DFT results

Compound & Symmetry & Case & Theory & Result \\
\hline
Tl2GeClBr3 & Immm & - & BEEF-vdW & formation energy -0.97 eV/atom \\
ZrCuAl & Imma & - & HSE06 & density of states within about 0.4 eV of the Fermi energy 0.418 states/eV per atom; spin polarization near the Fermi level -3.24 %; maximum spin magnetic moment on a single atom 0.780 Bohr magnetons \\
Be$_3$HgSe$_3$Te & No. 156 & - & AM05 & density of states within about 0.2 eV of the Fermi energy 0.365 states/eV per atom \\
Al$_2$Cs$_2$As$_2$S & No. 12 & at 8 GPa & r²SCAN & cell volume per atom 24.7 Å3/atom \\